| Crystal | Symmetry | Theory | Average interband ε₂ between 800 and 2500 nm |
|---|---|---|---|
| PdPtCuIn | I-4m2 | DFT-r2SCAN | 18 |
| EuSn3 | Pm-3m | DFT-r2SCAN | 80 |
| Sn<sub>2</sub>Ga<sub>3</sub>CuY<sub>3</sub> | P-62m | DFT-r2SCAN | 28 |
| SnCuRh<sub>2</sub> | P4/mmm | DFT-r2SCAN | 29 |
| RhHf<sub>3</sub>O | Cmcm | DFT-r2SCAN | 34 |
| RhIr2Pt | Pmm2 | DFT-r2SCAN | 108 |
| ZrNi2Pt | I-4m2 | DFT-r2SCAN | 29 |
| SrLaSn | P63/mmc | DFT-r2SCAN | 14 |
| Pd<sub>6</sub>La<sub>2</sub>P | R-3m | DFT-r2SCAN | 24 |
| Sc2Mg2Cu2AuZn | P-4m2 | DFT-r2SCAN | 36 |
| Al<sub>5</sub>PdNiZr | I4mm | DFT-r2SCAN | 29 |
| ZrNi2Zn | P63/mmc | DFT-r2SCAN | 35 |